| crystal | case | method | remark | result |
|---|---|---|---|---|
| clean Si(001)-(2×1) terraces separated by rebonded SB steps | reaction PH3(g) → PH2* + H* (dissociative adsorption) at two neighbouring rebonded atoms at a step's foot (bare Si and bare Si), 4.73 nm² surface cell | rev-vdW-DF2//r2SCAN+rVV10 | r2SCAN+rVV10 missed its lab check on barriers; other bonds change too; the steps were kept buckled, though a level form with spins is lower in some methods | E<sub>a</sub> (relative to the adsorbed state) 0.22 eV; transition-state energy relative to the separated reactants -0.95 eV |
| amorphous phase of HfSiO<sub>4</sub> | reaction Hf-O + H2O → Hf-OH + H-O of one molecule with one Hf-O bond, at one representative 2.24 Å Hf–O bond, attacked Hf coordinated by 6 O, leaving O by 1 Si and 2 Hf at 104° and 127° to that bond | r2SCAN on r2SCAN+rVV10 geometries | barely checked against measurements; a learned potential made the glass; other bonds change too; probably about 0.2 eV too low, to judge by coupled cluster on molecules; the search is unsure in glasses with a metal; includes the molecule's move from another atom, where it may react more easily; the attacked bond doesn't fully break | barrier to reaction from the molecule's energetically most favourable state beside the bond 1.13 eV |
| hydroxylated monoclinic HfO2(-111), with 2.3 terminal OH and 2.3 bridging OH per nm² | reaction O-HfI3* + H2O → O-HfI2(OH)* + HI (co-reactant's ligand exchange; following O-H* + HfI4 → O-HfI3* + HI; the grafted Hf is bonded to two O and one OH of the surface), 1.31 nm² cell | ωB97M-V//r2SCAN+rVV10 | r2SCAN+rVV10 missed its lab check on barriers; the barrier may be largely the molecule's release from another site | E<sub>a</sub> (relative to the adsorbed state) 1.45 eV; transition-state energy relative to the separated reactants -0.23 eV; E<sub>b</sub>,rev from an intermediate state 0.26 eV; maximum uphill energy along the full pathway through desorption, from any state to any later one 1.87 eV |
| α-Al<sub>2</sub>O<sub>3</sub>(0001), hydroxylated, 15.3 bridging OH groups/nm² | reaction OH* + EtSH → SEt* + H2O (surface group's replacement), 1.37 nm² surface cell | rev-vdW-DF2//r2SCAN+rVV10 | not checked against measurements; a lower path may exist; the product isn't quite the equation's | E<sub>a</sub> (relative to the adsorbed state) 2.60 eV; transition-state energy relative to the separated reactants 2.12 eV; activation energy of the reverse reaction starting from the adsorbed products 0.76 eV; maximum uphill energy along the full pathway through desorption, from any state to any later one 2.70 eV |
| α-cristobalite SiO2(101) with 4.9 single silanols per nm² | etch step (*O)3Si(NH2) + HF(g) + H2O(g) → (*O)2SiF(NH2) + *OH + H2O(g) (HF breaking the Si-O back bond, with H2O as the proton's relay), 1.63 nm² cell | rev-vdW-DF2//r2SCAN+rVV10 | r2SCAN+rVV10 missed its lab check on barriers | forward barrier from the adsorbed state 1.11 eV; transition-state energy relative to the separated reactants -0.13 eV; reverse barrier height measured from the adsorbed product state 0.01 eV |
| bare anatase TiO2(101) | etch step *TiCl + HCl(g) → *TiCl-Cl + H (on 1 O) (HCl splitting its H-Cl bond; once the site has reacted with 1 HCl), 1.16 nm² cell | RPBE//r2SCAN+rVV10 | not checked against measurements; a higher saddle may lie on the way; the saddle covers only a later part of the step | activation energy E<sub>a</sub>, referenced to the adsorbed state 0.15 eV; transition-state energy relative to the separated reactants 0.04 eV |
| otherwise H-terminated Si(110) | reaction PH3(g) → PH2* + H* (dissociative adsorption) at two bonded surface atoms (bare Ge and bare Ge), 1.25 nm² surface cell | HSE06-D3(BJ)//r2SCAN+rVV10 with a ωB97M-V cluster correction | r2SCAN+rVV10 missed its lab check on barriers | E<sub>a</sub> (relative to the adsorbed state) 1.10 eV; transition-state energy relative to the separated reactants 0.19 eV; activation energy of the reverse reaction 1.99 eV |
| amorphous Si<sub>3</sub>N<sub>4</sub> with 4.3×10¹⁴ cm⁻² NH<sub>2</sub> and 4.3×10¹⁴ cm⁻² NH | reaction N-H* + SiMe2(nBu)(NMe2) → N-SiMe2(nBu)* + HNMe2 (SiMe2(nBu)(NMe2) = butyl(dimethylamino)dimethylsilane), 2.33 nm² supercell | optB88-vdW//r2SCAN+rVV10 | r2SCAN+rVV10 missed its lab check on barriers; its edge-sharing tetrahedra may be unusually reactive; one patch of a glass that a learned potential made; the slab has a lower form | activation energy E<sub>a</sub> referenced to the adsorbed state 1.33 eV; transition-state energy relative to the separated reactants 0.29 eV |
| bare Mo(110) | reaction Ti(NMe2)4 → Ti(NMe2)3* + NMe2* (Ti(NMe2)4 = tetrakis(dimethylamido)titanium), 1.12 nm² cell | optB88-vdW//r2SCAN+rVV10 | r2SCAN+rVV10 missed its lab check on barriers | activation energy E<sub>a</sub> referenced to the adsorbed state 0.47 eV; transition-state energy relative to the separated reactants -2.64 eV |
| otherwise hydrogen-covered germanium (001)-(2×1) surface | reaction SiH3* + H* → SiH2* + H2(g) (elimination from an adsorbed fragment; the group's H leaves with the other site's H) at neighbouring atoms of two dimers in one row (Ge-SiH3 and Ge-H), 2.56 nm² surface cell | RPBE//r2SCAN+rVV10 | not checked against measurements; may be too high, as the path was followed without spin | activation energy E<sub>a</sub> 2.22 eV |
| strained Si<sub>0.75</sub>Ge<sub>0.25</sub>(001)-(2×1):H, lattice-matched in plane to Si (strain −1.0%) | reaction Si2H6(g) + H* → SiH3* + SiH4(g) (exchange with a surface group; the molecule's Si atom gives one of its own H atoms to the leaving group, and takes the surface's) at a surface Si atom, 2.36 nm² surface cell | rev-vdW-DF2//r2SCAN+rVV10 | not checked against measurements; one random arrangement of the alloy | E<sub>a</sub> (relative to the adsorbed state) 1.77 eV; transition-state energy relative to the separated reactants 1.41 eV; activation energy of the reverse reaction starting from the adsorbed products 1.89 eV; maximum uphill energy along the full pathway through desorption, from any state to any later one 1.77 eV |
| clean GaN(11-20) | reaction Zn (adatom) + Ga (top layer) → Zn (top layer) + Ga (adatom) (an adatom's exchange into the top layer), 1.14 nm² cell | RPBE//r2SCAN+rVV10 | not checked against measurements | activation energy E<sub>a</sub> 1.71 eV; activation energy of the reverse reaction 1.45 eV |
| otherwise H-covered GaN(0001) | reaction In(CH3)3(g) + NH2* → NH(In(CH3)2)* + CH4(g) (exchange with a surface group; the two bonds swap partners) at a surface Ga atom, H on three top atoms in four, a neighbouring Ga bears H, 1.05 nm² cell | rev-vdW-DF2//r2SCAN+rVV10 | not checked against measurements; a higher saddle may lie on the way; the saddle covers only a later part of the step; the surface rearranged as it relaxed | activation energy from an intermediate 1.74 eV; transition-state energy relative to the separated reactants -0.67 eV; E<sub>b</sub>,rev from an intermediate state 0.65 eV; maximum uphill energy along the full pathway through desorption, from any state to any later one 1.74 eV |
| bare AlN(10-10) | reaction Al(CH3)3(g) → Al(CH3)2* + CH3* (dissociative adsorption; Al(CH3)2 goes to the N atom and CH3 to the Al atom) at two bonded surface atoms (bare Al and bare N), 1.23 nm² surface cell | rev-vdW-DF2//r2SCAN+rVV10 | r2SCAN+rVV10 missed its lab check on barriers | E<sub>a</sub> (relative to the adsorbed state) 0.05 eV; transition-state energy relative to the separated reactants -2.66 eV; activation energy of the reverse reaction 0.15 eV |
| hydrogenated amorphous silicon carbonitride (SiCN:H) with 21% H (modelled as Si46N32C26H28) | reaction Si-C + H2O → Si-OH + H-C of one molecule with one Si-C bond, at one 1.92 Å bond picked for a low transition state, with the attacked Si bonded to 2 N and 2 C, and the leaving C to 1 H and 3 Si at angles of 84°, 111° and 113° to the bond | r2SCAN on r2SCAN+rVV10 geometries | barely checked against measurements; the glass is a bond-switching model; other bonds change too; this glass's gap and easiest reactions may be those of defects; probably about 0.2 eV too low, to judge by coupled cluster on molecules; the highest of 2 saddles; a higher saddle may lie on the way | barrier to reaction from the molecule's energetically most favourable state beside the bond 0.49 eV |
| Ru(0001) (clean surface) | reaction SiMe2(tBu)(NMe2) → C8H20NSi* + H* (by C-H scission; SiMe2(tBu)(NMe2) = (tert-butyl)(dimethylamino)dimethylsilane), 1.01 nm² supercell | rev-vdW-DF2//r2SCAN+rVV10 | r2SCAN+rVV10 missed its lab check on barriers | activation energy E<sub>a</sub> referenced to the adsorbed state 0.36 eV; transition-state energy relative to the separated reactants -0.62 eV |